| Compound | Space group | System | Functional | Remark | Result |
|---|---|---|---|---|---|
| TaNb$_2$Ru$_6$Pt$_3$ | C2/m | - | DFT (r2SCAN) | - | cell volume per atom 14.8 Å³ per atom |
| LaZnAsN | R3m | - | MACE-MPA-0 (machine-learned potential) | doubtful: it relaxed to a cell whose proportions differ from the given one's by over 8% | VRH shear modulus G 10.41 GPa; E$_{Hill}$ 29.52 GPa; elastic stiffness coefficient c$_{11}$ 69.42 GPa; elastic stiffness coefficient c$_{12}$ 61.46 GPa; elastic stiffness coefficient c$_{13}$ 45.55 GPa; elastic stiffness coefficient c$_{33}$ 93.69 GPa |
| K$_2$MgH$_3$F | Immm | +2% biaxial strain parallel to (001), zero out-of-plane strain | DFT (LDA) | - | ΔE vs. the undeformed cell 2.699 meV per atom; half-trace of the in-plane stress tensor (compression negative) 1.692 GPa |
| CGe$_3$ | P-4m2 | - | DFT-PBEsol | - | average DOS within approximately ±0.2 eV of the Fermi level 0.113 states/eV per atom; VRH shear modulus G 64.04 GPa; E$_{Hill}$ 158.7 GPa; elastic stiffness coefficient c$_{11}$ 175.1 GPa; elastic stiffness coefficient c$_{12}$ 59.58 GPa; elastic stiffness coefficient c$_{13}$ 65.25 GPa |
| In$_2$PdNi | P4/mmm | - | HISS | - | frequency of the lowest Γ-point optical mode (negative values denote imaginary frequencies) 68.10 cm-1 |
| AlNbO4 | P2/c | - | PBEsol+U | - | average high-frequency dielectric constant 5.140; orientationally averaged refractive index in the long-wavelength limit 2.267 |
| HfV2N | P4/nmm | - | HSE12s | - | average DOS within approximately ±0.2 eV of the Fermi level 0.608 states/eV per atom |
| VFeSb | P6$_3$/mmc | [1-100] axis strained uniaxially by -3% | DFT-PBEsol | doubtful | spin polarization near the Fermi level 6.50 %; maximum local spin moment 0.212 Bohr magnetons |